Computed values

With r²SCAN+U, we obtain for LiCo₂O₄ in Imma, #74 a heat of formation of -1.25 eV atom⁻¹.